First-principles data

Si(110), with one H on each top Si atom, after replacing 9.6 H per nm² by I, 1.25 nm² cell
functional: r2SCAN+rVV10
remark: a rebuilt layer, which a real surface needn't reach
back-bond scission count per cell: 3

[Ce(C₂O₄)(OH)(H₂O)₅]⁺ dissolved in water, square antiprismatic, singlet, ligand bound by 2 carboxyl O; ligand, in any protonation state: oxalate
functional: B3LYP-D4/C-PCM with no outer waters
distance from the most positive H to its bonded O atom: 0.971 Å
ZPE: 412.0 kJ/mol
Ce coordination number: 8

amorphous ternary oxide containing gallium and zinc in a mole ratio of 1 to 1, Ga atom (bonded to 4 O at 1.84 to 1.89 Å), melt-quench model no. 3, without defects
functional: DFT-r2SCAN
remark: such values missed their lab check; a learned potential made the glass
⁷¹Ga quadrupole coupling C_Q (eQV_zz/h): 10.8 MHz
EFG tensor asymmetry: 0.85

β-gallium(III) oxide, Hᵢ-Fe_Ga pair, charge 0, spin 2, on the Ga site with 6 O at a mean 2.00 Å, about C1 symmetry, nucleus: O with 3 Ga at 1.84 to 2.03 Å and 1 Fe at 2.17 Å, 2.17 Å from the atom with the most spin
functional: DFT-HSE06
remark: the sign means little, as η is near 1
nuclear quadrupole coupling constant of ¹⁷O: 3.24 MHz
asymmetry parameter of the electric-field-gradient (EFG) tensor: 0.94

rhenium (Re) (No. 194), Mn_Re center
functional: PBEsol on r2SCAN geometries
remark: not checked against measurements
E_sol(Mn) vs. bulk Mn: 0.33 eV

monoclinic zirconium dioxide (No. 14), Fᵢ-Al_Zr pair, charge -1, spin 1/2, about C1 symmetry, nucleus: Zr with 8 O at 2.05 to 2.36 Å, 2.23 Å from the atom with the most spin
functional: PBEsol on HSE06 geometries
remark: this charge is never the stable one
CQ(⁹¹Zr): 24.0 MHz
Voronoi spin population of the atom: -0.011 electrons

amorphous ternary oxide containing indium and zinc in a mole ratio of 2 to 1, O atom (bonded to 2 In and 2 Zn at 1.89 to 2.19 Å), melt-quench model no. 5, without defects
functional: DFT-r2SCAN
remark: such values missed their lab check; a learned potential made the glass
¹⁷O quadrupolar coupling constant C_Q: 2.15 MHz
EFG tensor asymmetry: 0.55

the reactant complex of the gas-phase ligand exchange SiH(N(CH3)2)3 + Zn(C2H5)2 → SiH(CH2CH3)(N(CH3)2)2 + Zn(N(CH3)2)(C2H5), singlet
functional: r2SCAN-D4//ωB97X-D3(BJ)
remark: not checked against measurements
H_rel (298 K, separated reactants as zero): -40.0 kJ/mol

h-boron nitride, O_N center, overall spin moment 0 μB when the defect charge is +1, 1 μB when it is 0
functional: r2SCAN + one-dimensional multiphonon theory with HSE06 coupling
remark: from an extrapolated curve; near or past the s-wave limit, so it only shows fast capture; such values missed their lab check badly, and real capture can be far faster
direct MPE electron capture cross section at room temperature (initial charge +1): 5.6e-13 cm²

substitutional F on the O site in amorphous In-Zn-O (In:Zn = 1:3), averaged over sites, Fermi level at EC, chemical potentials from ½F₂ and ½O₂
functional: HISS
remark: a learned potential made the glass; not checked against measurements; some sites trap no further electrons
E_f (q = +1): -0.92 eV

4H-silicon carbide (No. 186), Ge_Si-F_C pair, polytype: 4H, defect charge: 0, total spin: 1/2, Si site: hexagonal, C site: quasi-cubic, approx. defect point group: C1
functional: r2SCAN on HSE06 geometries
summed spin population Σρ(C): 0.27 electrons
summed spin population Σρ(F): 0.02 electrons
summed spin population Σρ(Ge): 0.01 electrons
summed spin population Σρ(Si): 0.71 electrons

non-crystalline In–Ga–Zn oxide with [In]:[Ga]:[Zn] = 2:3:1, O atom (bonded to 3 Ga at 1.82 to 1.96 Å), melt-quench model no. 5, without defects
functional: DFT-r2SCAN
remark: such values missed their lab check; a learned potential made the glass
¹⁷O quadrupolar coupling constant C_Q: 4.28 MHz
EFG tensor asymmetry: 0.71